Relaxed structures from a DFT study of a neutral P atom on As's site in clean GaAs(001)-c(4×4)β, strained by +3.0% in its plane

They can include metastable forms and reference structures, such as a clean host or a free molecule. Learned potentials proposed many of the starting structures, and made any amorphous part.

A slab (As61Ga48H12P), relaxed in r2SCAN+rVV10 with the first 28 atoms held:
122
Lattice="11.6343 0 0 0 11.6343 0 0 0 32.5" pbc="T T F"
H 3.525 0.616 6
H 9.342 0.616 6
H 5.201 2.292 6
H 11.018 2.292 6
H 0.616 3.525 6
H 6.433 3.525 6
H 3.525 6.433 6
H 9.342 6.433 6
H 5.201 8.109 6
H 11.018 8.109 6
H 0.616 9.342 6
H 6.433 9.342 6
As 4.363 1.454 6.968
As 10.18 1.454 6.968
As 1.454 4.363 6.968
As 7.271 4.363 6.968
As 4.363 7.271 6.968
As 10.18 7.271 6.968
As 1.454 10.18 6.968
As 7.271 10.18 6.968
Ga 0 0 8.35
Ga 5.817 0 8.35
Ga 2.909 2.909 8.35
Ga 8.726 2.909 8.35
Ga 0 5.817 8.35
Ga 5.817 5.817 8.35
Ga 2.909 8.726 8.35
Ga 8.726 8.726 8.35
As 1.462 1.415 9.722
As 7.279 1.415 9.727
As 4.323 4.37 9.728
As 10.141 4.371 9.719
As 1.462 7.232 9.726
As 7.279 7.232 9.719
As 4.324 10.188 9.719
As 10.141 10.188 9.728
Ga 5.78 2.87 11.077
Ga 11.596 2.873 11.065
Ga 2.832 5.743 11.134
Ga 8.651 5.742 11.12
Ga 5.781 8.689 11.062
Ga 11.599 8.688 11.076
Ga 2.835 11.559 11.123
Ga 8.651 11.561 11.134
As 4.322 7.23 12.447
As 10.128 7.219 12.448
As 4.313 1.4 12.452
As 10.137 1.415 12.452
As 1.381 4.296 12.495
As 7.212 4.306 12.494
As 1.399 10.118 12.496
As 7.202 10.109 12.493
Ga 2.853 2.84 13.841
Ga 8.684 2.859 13.848
Ga 5.761 5.779 13.844
Ga 11.56 5.766 13.849
Ga 2.876 8.669 13.849
Ga 8.674 8.656 13.844
Ga 5.752 11.577 13.848
Ga 11.582 11.596 13.841
As 1.404 1.397 15.235
As 7.221 1.397 15.196
As 4.304 4.312 15.189
As 1.404 7.214 15.195
As 7.221 7.215 15.241
As 10.125 10.129 15.189
As 10.119 4.315 15.25
As 4.311 10.126 15.25
Ga 5.751 2.848 16.552
Ga 11.581 2.852 16.619
Ga 2.842 5.748 16.56
Ga 8.657 5.764 16.638
Ga 5.776 8.669 16.63
Ga 11.592 8.686 16.552
Ga 2.852 11.582 16.626
Ga 8.683 11.585 16.56
As 4.315 1.433 17.972
As 10.12 1.368 17.972
As 1.431 4.303 17.969
As 7.182 4.259 17.966
As 4.272 7.186 17.952
As 10.164 7.25 17.952
As 1.366 10.128 17.969
As 7.25 10.173 17.967
Ga 5.804 0.011 19.337
Ga 8.629 2.788 19.337
Ga 5.671 5.672 19.316
Ga 11.603 5.766 19.309
Ga 2.83 8.668 19.309
Ga 8.762 8.761 19.316
Ga 2.849 2.845 19.395
Ga 11.585 11.588 19.395
As 7.217 7.216 20.441
As 10.169 4.239 20.6
As 4.263 10.195 20.6
P 7.217 1.399 20.72
As 1.4 7.216 20.744
As 1.4 1.399 20.765
As 4.275 4.251 20.868
As 10.158 10.183 20.868
Ga 8.671 5.768 21.725
Ga 5.762 8.666 21.724
Ga 11.561 2.864 22.138
Ga 2.873 11.569 22.14
Ga 8.728 0.201 22.153
Ga 5.705 2.598 22.153
Ga 2.64 5.647 22.213
Ga 0.159 8.786 22.213
As 7.281 4.452 23.226
As 9.977 7.16 23.238
As 4.456 7.273 23.237
As 7.152 9.981 23.226
As 4.301 1.234 23.683
As 10.133 1.565 23.683
As 1.223 4.258 23.712
As 1.575 10.174 23.712
As 6.314 6.307 24.641
As 8.119 8.126 24.641
As 9.052 3.547 24.733
As 10.887 5.377 24.74
As 3.546 9.055 24.739
As 5.382 10.886 24.732

A slab (As61Ga48H12P), relaxed in r2SCAN+rVV10 with the first 28 atoms held:
122
Lattice="11.6343 0 0 0 11.6343 0 0 0 32.5" pbc="T T F"
H 3.525 0.616 6
H 9.342 0.616 6
H 5.201 2.292 6
H 11.018 2.292 6
H 0.616 3.525 6
H 6.433 3.525 6
H 3.525 6.433 6
H 9.342 6.433 6
H 5.201 8.109 6
H 11.018 8.109 6
H 0.616 9.342 6
H 6.433 9.342 6
As 4.363 1.454 6.968
As 10.18 1.454 6.968
As 1.454 4.363 6.968
As 7.271 4.363 6.968
As 4.363 7.271 6.968
As 10.18 7.271 6.968
As 1.454 10.18 6.968
As 7.271 10.18 6.968
Ga 0 0 8.35
Ga 5.817 0 8.35
Ga 2.909 2.909 8.35
Ga 8.726 2.909 8.35
Ga 0 5.817 8.35
Ga 5.817 5.817 8.35
Ga 2.909 8.726 8.35
Ga 8.726 8.726 8.35
As 1.462 1.415 9.724
As 7.279 1.415 9.725
As 4.323 4.37 9.728
As 10.14 4.371 9.719
As 1.462 7.232 9.725
As 7.279 7.232 9.72
As 4.324 10.188 9.72
As 10.141 10.188 9.728
Ga 5.78 2.869 11.074
Ga 11.595 2.874 11.067
Ga 2.831 5.742 11.132
Ga 8.651 5.742 11.121
Ga 5.779 8.689 11.063
Ga 11.599 8.688 11.074
Ga 2.835 11.557 11.125
Ga 8.65 11.561 11.132
As 4.32 7.229 12.447
As 10.129 7.22 12.447
As 4.316 1.399 12.452
As 10.132 1.416 12.451
As 1.381 4.299 12.496
As 7.211 4.303 12.492
As 1.398 10.115 12.496
As 7.202 10.111 12.492
Ga 2.855 2.84 13.837
Ga 5.76 5.776 13.839
Ga 8.675 8.659 13.839
Ga 11.579 11.594 13.837
Ga 8.68 2.858 13.852
Ga 11.56 5.769 13.852
Ga 2.873 8.665 13.852
Ga 5.754 11.576 13.852
As 1.403 1.397 15.224
As 7.22 1.397 15.207
As 4.304 4.31 15.189
As 10.118 4.316 15.249
As 1.402 7.214 15.208
As 7.22 7.214 15.227
As 4.31 10.124 15.248
As 10.124 10.13 15.189
Ga 5.744 2.849 16.56
Ga 11.586 2.852 16.61
Ga 2.843 5.739 16.568
Ga 8.655 5.771 16.628
Ga 5.777 8.66 16.62
Ga 11.589 8.693 16.561
Ga 2.846 11.58 16.617
Ga 8.687 11.584 16.568
As 4.292 1.431 17.971
As 10.142 1.368 17.971
As 1.429 4.29 17.978
As 7.182 4.27 17.957
As 4.272 7.184 17.951
As 10.162 7.25 17.951
As 1.366 10.139 17.977
As 7.247 10.16 17.957
Ga 8.667 2.824 19.306
Ga 5.669 5.671 19.317
Ga 11.605 5.766 19.306
Ga 2.827 8.665 19.306
Ga 8.762 8.76 19.317
Ga 5.764 11.606 19.305
Ga 2.809 2.807 19.424
Ga 11.622 11.624 19.424
As 7.216 7.215 20.45
As 10.193 4.239 20.604
As 4.238 10.193 20.603
P 1.399 1.398 20.747
As 7.216 1.398 20.735
As 1.399 7.215 20.736
As 4.25 4.251 20.863
As 10.18 10.181 20.863
Ga 8.673 5.757 21.728
Ga 5.759 8.675 21.727
Ga 11.613 2.82 22.096
Ga 2.819 11.611 22.097
Ga 8.775 0.156 22.203
Ga 5.657 2.639 22.202
Ga 2.64 5.656 22.203
Ga 0.156 8.775 22.203
As 7.279 4.451 23.238
As 9.979 7.152 23.238
As 4.453 7.278 23.235
As 7.153 9.979 23.239
As 4.244 1.237 23.685
As 10.188 1.559 23.684
As 1.239 4.243 23.686
As 1.558 10.187 23.685
As 9.079 3.525 24.722
As 10.906 5.353 24.722
As 6.312 6.312 24.65
As 8.117 8.115 24.652
As 3.527 9.076 24.72
As 5.353 10.905 24.722

A slab (As61Ga48H12P), relaxed in r2SCAN+rVV10 with the first 28 atoms held:
122
Lattice="11.6343 0 0 0 11.6343 0 0 0 32.5" pbc="T T F"
H 3.525 0.616 6
H 9.342 0.616 6
H 5.201 2.292 6
H 11.018 2.292 6
H 0.616 3.525 6
H 6.433 3.525 6
H 3.525 6.433 6
H 9.342 6.433 6
H 5.201 8.109 6
H 11.018 8.109 6
H 0.616 9.342 6
H 6.433 9.342 6
As 4.363 1.454 6.968
As 10.18 1.454 6.968
As 1.454 4.363 6.968
As 7.271 4.363 6.968
As 4.363 7.271 6.968
As 10.18 7.271 6.968
As 1.454 10.18 6.968
As 7.271 10.18 6.968
Ga 0 0 8.35
Ga 5.817 0 8.35
Ga 2.909 2.909 8.35
Ga 8.726 2.909 8.35
Ga 0 5.817 8.35
Ga 5.817 5.817 8.35
Ga 2.909 8.726 8.35
Ga 8.726 8.726 8.35
As 1.462 1.416 9.722
As 7.279 1.414 9.726
As 4.322 4.37 9.729
As 10.142 4.37 9.72
As 1.462 7.232 9.725
As 7.279 7.234 9.72
As 4.324 10.188 9.719
As 10.141 10.187 9.728
Ga 5.782 2.87 11.073
Ga 11.599 2.874 11.067
Ga 2.829 5.743 11.135
Ga 8.65 5.742 11.119
Ga 5.781 8.692 11.065
Ga 11.599 8.687 11.074
Ga 2.836 11.559 11.122
Ga 8.65 11.559 11.135
As 4.316 1.401 12.45
As 10.135 1.415 12.448
As 4.321 7.231 12.445
As 10.128 7.219 12.446
As 1.382 4.297 12.504
As 7.212 4.304 12.49
As 1.398 10.117 12.492
As 7.202 10.111 12.501
Ga 2.865 2.84 13.843
Ga 8.685 2.858 13.846
Ga 5.759 5.777 13.837
Ga 2.875 8.669 13.846
Ga 8.675 8.652 13.846
Ga 11.58 11.594 13.834
Ga 11.553 5.767 13.854
Ga 5.751 11.585 13.856
As 1.403 1.398 15.221
As 7.221 1.41 15.205
As 4.317 4.312 15.197
As 1.403 7.214 15.194
As 7.219 7.202 15.237
As 4.31 10.125 15.247
As 10.124 10.13 15.186
As 10.108 4.314 15.256
Ga 11.585 8.681 16.548
Ga 11.586 2.85 16.606
Ga 5.79 2.886 16.583
Ga 2.844 5.747 16.555
Ga 5.777 8.659 16.618
Ga 2.85 11.588 16.612
Ga 8.682 11.587 16.555
Ga 8.618 5.732 16.654
P 7.182 4.272 17.946
As 4.285 7.172 17.946
As 10.15 7.238 17.94
As 4.316 1.445 17.953
As 10.118 1.381 17.957
As 1.431 4.302 17.962
As 1.366 10.129 17.96
As 7.249 10.16 17.951
Ga 8.625 2.866 19.26
Ga 5.716 5.639 19.273
Ga 11.604 5.771 19.298
Ga 2.831 8.658 19.299
Ga 8.763 8.756 19.31
Ga 5.766 11.61 19.299
Ga 2.85 2.844 19.387
Ga 11.581 11.593 19.387
As 7.219 7.206 20.427
As 10.165 4.253 20.58
As 4.25 10.181 20.596
As 7.215 1.414 20.714
As 1.4 7.217 20.728
As 1.4 1.398 20.755
As 4.279 4.262 20.848
As 10.171 10.171 20.862
Ga 8.668 5.768 21.725
Ga 5.764 8.657 21.712
Ga 11.555 2.864 22.118
Ga 2.864 11.566 22.136
Ga 8.775 0.173 22.187
Ga 5.657 2.634 22.198
Ga 2.646 5.656 22.188
Ga 0.166 8.777 22.202
As 7.277 4.459 23.237
As 9.978 7.159 23.234
As 4.461 7.273 23.234
As 7.157 9.973 23.217
As 4.269 1.227 23.703
As 10.166 1.571 23.698
As 1.228 4.261 23.681
As 1.571 10.166 23.708
As 6.317 6.316 24.65
As 8.123 8.129 24.643
As 9.061 3.547 24.734
As 10.898 5.377 24.728
As 3.548 9.054 24.733
As 5.383 10.885 24.726

A slab (As61Ga48H12P), relaxed in r2SCAN+rVV10 with the first 28 atoms held:
122
Lattice="11.6343 0 0 0 11.6343 0 0 0 32.5" pbc="T T F"
H 3.525 0.616 6
H 9.342 0.616 6
H 5.201 2.292 6
H 11.018 2.292 6
H 0.616 3.525 6
H 6.433 3.525 6
H 3.525 6.433 6
H 9.342 6.433 6
H 5.201 8.109 6
H 11.018 8.109 6
H 0.616 9.342 6
H 6.433 9.342 6
As 4.363 1.454 6.968
As 10.18 1.454 6.968
As 1.454 4.363 6.968
As 7.271 4.363 6.968
As 4.363 7.271 6.968
As 10.18 7.271 6.968
As 1.454 10.18 6.968
As 7.271 10.18 6.968
Ga 0 0 8.35
Ga 5.817 0 8.35
Ga 2.909 2.909 8.35
Ga 8.726 2.909 8.35
Ga 0 5.817 8.35
Ga 5.817 5.817 8.35
Ga 2.909 8.726 8.35
Ga 8.726 8.726 8.35
As 1.46 1.416 9.723
As 7.281 1.415 9.726
As 4.323 4.371 9.729
As 10.141 4.37 9.719
As 1.462 7.233 9.725
As 7.279 7.232 9.719
As 4.324 10.186 9.72
As 10.142 10.188 9.728
Ga 5.78 2.869 11.073
Ga 11.593 2.873 11.068
Ga 2.833 5.746 11.135
Ga 8.65 5.742 11.119
Ga 5.78 8.686 11.065
Ga 11.6 8.689 11.074
Ga 2.836 11.559 11.121
Ga 8.653 11.562 11.135
As 4.315 1.4 12.449
As 10.129 7.22 12.445
As 10.135 1.416 12.46
As 1.382 4.298 12.493
As 7.211 4.303 12.491
As 4.322 7.229 12.457
As 1.399 10.118 12.494
As 7.203 10.11 12.49
Ga 2.856 2.842 13.835
Ga 5.761 5.768 13.847
Ga 11.56 5.768 13.846
Ga 8.676 8.659 13.837
Ga 5.752 11.576 13.847
Ga 11.587 11.595 13.843
Ga 8.676 2.86 13.856
Ga 2.875 8.677 13.855
As 1.416 1.399 15.231
As 7.207 1.397 15.205
As 4.305 4.298 15.198
As 10.119 4.316 15.247
As 1.404 7.215 15.194
As 7.22 7.215 15.227
As 10.124 10.131 15.186
As 4.311 10.137 15.257
Ga 11.597 8.693 16.547
Ga 5.713 2.809 16.585
Ga 11.591 2.851 16.606
Ga 2.842 5.745 16.555
Ga 8.652 5.767 16.624
Ga 5.778 8.665 16.618
Ga 2.883 11.622 16.645
Ga 8.679 11.585 16.555
As 7.171 4.258 17.949
As 4.272 7.185 17.944
As 10.165 7.252 17.943
P 4.305 1.429 17.953
As 10.131 1.368 17.955
As 1.444 4.29 17.963
As 1.379 10.142 17.958
As 7.236 10.174 17.953
Ga 5.727 0.012 19.264
Ga 2.888 2.804 19.349
Ga 8.663 2.825 19.298
Ga 5.674 5.673 19.31
Ga 11.613 5.766 19.298
Ga 2.826 8.666 19.299
Ga 8.757 8.764 19.309
Ga 11.589 11.587 19.387
As 7.218 7.217 20.434
As 10.182 4.254 20.593
As 4.25 10.194 20.586
As 1.414 1.398 20.743
As 7.203 1.401 20.715
As 1.4 7.217 20.729
As 4.264 4.248 20.848
As 10.171 10.17 20.861
Ga 8.668 5.768 21.722
Ga 5.769 8.678 21.711
Ga 11.577 2.867 22.119
Ga 2.865 11.566 22.135
Ga 8.765 0.161 22.186
Ga 5.659 2.636 22.202
Ga 2.636 5.648 22.188
Ga 0.163 8.775 22.203
As 7.277 4.459 23.232
As 9.976 7.157 23.235
As 4.46 7.275 23.216
As 7.157 9.976 23.233
As 4.266 1.228 23.705
As 10.166 1.568 23.681
As 1.232 4.262 23.698
As 1.57 10.165 23.705
As 6.309 6.315 24.639
As 8.12 8.121 24.646
As 9.061 3.539 24.726
As 10.892 5.373 24.731
As 3.544 9.047 24.727
As 5.374 10.885 24.734

A slab (As61Ga48H12P), relaxed in r2SCAN+rVV10 with the first 28 atoms held:
122
Lattice="11.6343 0 0 0 11.6343 0 0 0 32.5" pbc="T T F"
H 3.525 0.616 6
H 9.342 0.616 6
H 5.201 2.292 6
H 11.018 2.292 6
H 0.616 3.525 6
H 6.433 3.525 6
H 3.525 6.433 6
H 9.342 6.433 6
H 5.201 8.109 6
H 11.018 8.109 6
H 0.616 9.342 6
H 6.433 9.342 6
As 4.363 1.454 6.968
As 10.18 1.454 6.968
As 1.454 4.363 6.968
As 7.271 4.363 6.968
As 4.363 7.271 6.968
As 10.18 7.271 6.968
As 1.454 10.18 6.968
As 7.271 10.18 6.968
Ga 0 0 8.35
Ga 5.817 0 8.35
Ga 2.909 2.909 8.35
Ga 8.726 2.909 8.35
Ga 0 5.817 8.35
Ga 5.817 5.817 8.35
Ga 2.909 8.726 8.35
Ga 8.726 8.726 8.35
As 1.462 1.415 9.72
As 7.279 1.415 9.731
As 4.324 4.371 9.727
As 10.141 4.371 9.718
As 1.461 7.233 9.731
As 7.279 7.232 9.718
As 4.324 10.188 9.718
As 10.141 10.187 9.727
Ga 5.781 2.877 11.079
Ga 11.597 2.873 11.061
Ga 2.839 5.744 11.137
Ga 8.652 5.742 11.118
Ga 5.78 8.69 11.06
Ga 11.592 8.688 11.08
Ga 2.835 11.559 11.119
Ga 8.65 11.555 11.137
As 4.316 1.4 12.446
As 10.134 1.416 12.445
As 1.382 4.298 12.49
As 7.213 4.316 12.498
As 4.334 7.231 12.453
As 10.116 7.22 12.455
As 1.398 10.116 12.491
As 7.201 10.099 12.498
Ga 2.862 2.846 13.829
Ga 8.685 2.862 13.841
Ga 11.558 5.767 13.842
Ga 2.877 8.669 13.842
Ga 5.751 11.574 13.841
Ga 11.574 11.59 13.829
Ga 5.799 5.815 13.868
Ga 8.636 8.622 13.868
As 1.404 1.398 15.213
As 7.221 1.398 15.187
As 4.317 4.324 15.177
As 10.107 4.328 15.241
As 1.403 7.215 15.187
P 7.22 7.215 15.219
As 4.322 10.113 15.241
As 10.112 10.118 15.177
Ga 5.751 2.851 16.54
Ga 2.845 5.746 16.548
Ga 11.589 8.688 16.54
Ga 8.682 11.584 16.548
Ga 11.584 2.855 16.598
Ga 8.618 5.81 16.58
Ga 5.815 8.624 16.573
Ga 2.85 11.578 16.605
As 4.304 1.433 17.947
As 10.131 1.369 17.948
As 7.182 4.284 17.931
As 4.286 7.184 17.925
As 10.15 7.252 17.924
As 7.249 10.148 17.932
As 1.431 4.303 17.954
As 1.366 10.129 17.954
Ga 8.666 2.834 19.283
Ga 5.672 5.674 19.304
Ga 11.597 5.77 19.283
Ga 2.836 8.664 19.283
Ga 8.762 8.76 19.304
Ga 5.767 11.6 19.283
Ga 2.846 2.844 19.383
Ga 11.587 11.59 19.383
As 7.217 7.217 20.433
As 10.18 4.254 20.591
As 4.252 10.181 20.592
As 7.217 1.4 20.711
As 1.4 7.216 20.711
As 1.4 1.399 20.755
As 4.262 4.263 20.858
As 10.171 10.172 20.858
Ga 8.666 5.767 21.72
Ga 5.767 8.667 21.719
Ga 11.567 2.868 22.13
Ga 2.866 11.566 22.131
Ga 8.774 0.167 22.192
Ga 5.659 2.632 22.191
Ga 2.631 5.659 22.192
Ga 0.168 8.775 22.191
As 7.275 4.457 23.23
As 9.976 7.158 23.229
As 4.457 7.276 23.229
As 7.157 9.977 23.23
As 4.269 1.228 23.698
As 10.165 1.572 23.698
As 1.228 4.269 23.699
As 1.571 10.164 23.7
As 6.311 6.312 24.643
As 8.122 8.122 24.643
As 9.055 3.545 24.732
As 10.888 5.379 24.732
As 3.545 9.055 24.732
As 5.378 10.888 24.732

A slab (As61Ga48H12P), relaxed in r2SCAN+rVV10 with the first 28 atoms held:
122
Lattice="11.6343 0 0 0 11.6343 0 0 0 32.5" pbc="T T F"
H 3.525 0.616 6
H 9.342 0.616 6
H 5.201 2.292 6
H 11.018 2.292 6
H 0.616 3.525 6
H 6.433 3.525 6
H 3.525 6.433 6
H 9.342 6.433 6
H 5.201 8.109 6
H 11.018 8.109 6
H 0.616 9.342 6
H 6.433 9.342 6
As 4.363 1.454 6.968
As 10.18 1.454 6.968
As 1.454 4.363 6.968
As 7.271 4.363 6.968
As 4.363 7.271 6.968
As 10.18 7.271 6.968
As 1.454 10.18 6.968
As 7.271 10.18 6.968
Ga 0 0 8.35
Ga 5.817 0 8.35
Ga 2.909 2.909 8.35
Ga 8.726 2.909 8.35
Ga 0 5.817 8.35
Ga 5.817 5.817 8.35
Ga 2.909 8.726 8.35
Ga 8.726 8.726 8.35
As 1.463 1.416 9.721
As 7.279 1.415 9.723
As 4.323 4.37 9.726
As 10.141 4.37 9.725
As 1.462 7.232 9.723
As 7.279 7.232 9.719
As 4.324 10.187 9.725
As 10.141 10.188 9.726
Ga 5.782 2.869 11.072
Ga 11.603 2.873 11.069
Ga 2.831 5.744 11.13
Ga 8.644 5.742 11.125
Ga 5.78 8.681 11.067
Ga 11.599 8.689 11.071
Ga 2.836 11.565 11.127
Ga 8.651 11.561 11.129
As 10.135 1.416 12.446
As 10.129 7.219 12.443
As 4.316 1.412 12.457
As 1.394 4.298 12.501
As 7.2 4.303 12.498
As 4.321 7.217 12.454
As 1.399 10.117 12.491
As 7.202 10.11 12.488
Ga 8.682 2.859 13.842
Ga 11.563 5.768 13.842
Ga 2.875 8.666 13.842
Ga 8.67 8.654 13.832
Ga 5.752 11.579 13.842
Ga 11.585 11.6 13.829
Ga 2.895 2.88 13.863
Ga 5.722 5.736 13.867
As 1.417 1.41 15.211
As 7.208 1.41 15.189
P 4.305 4.31 15.179
As 10.12 4.316 15.24
As 1.417 7.201 15.189
As 7.208 7.202 15.217
As 4.31 10.125 15.24
As 10.124 10.13 15.178
Ga 5.713 2.887 16.506
Ga 2.883 5.707 16.513
Ga 11.597 8.682 16.539
Ga 8.677 11.591 16.547
Ga 11.592 2.85 16.598
Ga 8.655 5.773 16.617
Ga 5.779 8.659 16.61
Ga 2.845 11.585 16.605
As 4.304 1.446 17.936
As 10.132 1.368 17.947
As 1.445 4.301 17.943
As 7.17 4.272 17.931
As 4.274 7.172 17.925
As 10.164 7.251 17.936
As 7.25 10.161 17.943
As 1.366 10.129 17.953
Ga 8.658 2.824 19.282
Ga 5.674 5.676 19.305
Ga 11.616 5.771 19.283
Ga 2.827 8.655 19.282
Ga 8.763 8.76 19.305
Ga 5.769 11.617 19.283
Ga 2.847 2.844 19.382
Ga 11.586 11.587 19.383
As 7.219 7.217 20.433
As 10.182 4.253 20.577
As 4.252 10.181 20.578
As 7.217 1.401 20.722
As 1.402 7.215 20.723
As 1.4 1.398 20.752
As 4.263 4.263 20.858
As 10.171 10.171 20.86
Ga 8.671 5.766 21.715
Ga 5.767 8.672 21.714
Ga 11.564 2.868 22.123
Ga 2.867 11.562 22.124
Ga 8.775 0.164 22.196
Ga 5.658 2.637 22.196
Ga 2.637 5.657 22.197
Ga 0.166 8.775 22.196
As 7.279 4.459 23.227
As 9.977 7.157 23.229
As 4.46 7.278 23.226
As 7.157 9.976 23.23
As 4.266 1.225 23.694
As 10.167 1.573 23.697
As 1.226 4.265 23.695
As 1.573 10.166 23.698
As 6.314 6.313 24.64
As 8.123 8.122 24.642
As 9.056 3.545 24.731
As 10.89 5.377 24.731
As 3.546 9.055 24.731
As 5.378 10.889 24.731

A slab (As61Ga48H12P), relaxed in r2SCAN+rVV10 with the first 28 atoms held:
122
Lattice="11.6343 0 0 0 11.6343 0 0 0 32.5" pbc="T T F"
H 3.525 0.616 6
H 9.342 0.616 6
H 5.201 2.292 6
H 11.018 2.292 6
H 0.616 3.525 6
H 6.433 3.525 6
H 3.525 6.433 6
H 9.342 6.433 6
H 5.201 8.109 6
H 11.018 8.109 6
H 0.616 9.342 6
H 6.433 9.342 6
As 4.363 1.454 6.968
As 10.18 1.454 6.968
As 1.454 4.363 6.968
As 7.271 4.363 6.968
As 4.363 7.271 6.968
As 10.18 7.271 6.968
As 1.454 10.18 6.968
As 7.271 10.18 6.968
Ga 0 0 8.35
Ga 5.817 0 8.35
Ga 2.909 2.909 8.35
Ga 8.726 2.909 8.35
Ga 0 5.817 8.35
Ga 5.817 5.817 8.35
Ga 2.909 8.726 8.35
Ga 8.726 8.726 8.35
As 1.462 1.415 9.72
As 7.28 1.415 9.724
As 4.323 4.369 9.734
As 10.141 4.371 9.718
As 1.462 7.232 9.724
As 7.279 7.233 9.718
As 4.324 10.188 9.717
As 10.142 10.187 9.734
Ga 5.788 2.869 11.079
Ga 11.597 2.872 11.062
Ga 2.825 5.743 11.137
Ga 8.65 5.743 11.118
Ga 5.78 8.69 11.059
Ga 11.599 8.681 11.08
Ga 2.835 11.558 11.119
Ga 8.651 11.568 11.137
As 4.315 1.4 12.446
As 4.322 7.229 12.442
As 10.136 1.428 12.456
As 1.371 4.296 12.501
As 7.224 4.304 12.498
As 10.128 7.207 12.455
As 1.398 10.117 12.491
As 7.203 10.111 12.487
Ga 2.854 2.84 13.83
Ga 5.763 5.777 13.832
Ga 2.87 8.663 13.841
Ga 8.675 8.657 13.833
Ga 5.757 11.581 13.841
Ga 11.58 11.597 13.83
Ga 8.722 2.897 13.876
Ga 11.524 5.728 13.876
As 1.391 1.41 15.216
As 7.233 1.41 15.185
As 4.305 4.311 15.18
P 10.12 4.315 15.237
As 1.391 7.202 15.185
As 7.233 7.202 15.221
As 4.31 10.125 15.24
As 10.124 10.13 15.18
Ga 5.755 2.847 16.54
Ga 2.84 5.748 16.548
Ga 11.592 8.685 16.54
Ga 8.681 11.588 16.548
Ga 11.549 2.89 16.563
Ga 8.697 5.732 16.579
Ga 5.783 8.656 16.61
Ga 2.84 11.588 16.606
As 4.304 1.433 17.948
As 10.131 1.382 17.936
As 1.417 4.303 17.943
As 7.197 4.269 17.931
As 4.273 7.185 17.937
As 10.165 7.237 17.925
As 7.249 10.161 17.943
As 1.366 10.129 17.954
Ga 8.665 2.824 19.294
Ga 5.682 5.676 19.295
Ga 11.607 5.771 19.294
Ga 2.828 8.664 19.295
Ga 8.76 8.749 19.295
Ga 5.767 11.608 19.295
Ga 2.839 2.845 19.373
Ga 11.587 11.597 19.373
As 7.218 7.216 20.434
As 10.181 4.252 20.593
As 4.251 10.182 20.595
As 7.217 1.399 20.725
As 1.401 7.217 20.725
As 1.399 1.4 20.752
As 4.263 4.263 20.845
As 10.17 10.171 20.845
Ga 8.667 5.766 21.721
Ga 5.768 8.667 21.72
Ga 11.568 2.867 22.13
Ga 2.864 11.568 22.131
Ga 8.776 0.16 22.194
Ga 5.654 2.636 22.193
Ga 2.639 5.657 22.194
Ga 0.163 8.78 22.193
As 7.273 4.459 23.231
As 9.975 7.16 23.23
As 4.46 7.275 23.231
As 7.158 9.974 23.232
As 4.265 1.231 23.699
As 10.168 1.568 23.698
As 1.232 4.266 23.699
As 1.568 10.168 23.701
As 6.312 6.312 24.647
As 8.122 8.121 24.647
As 9.057 3.543 24.729
As 10.89 5.377 24.729
As 3.543 9.056 24.73
As 5.376 10.89 24.731
